Cs$_2$ZnCl$_3$F$_2$ (Amm2) was studied in SevenNet-l3i5 (machine-learned potential), where its formation enthalpy equals -1.8 eV/atom.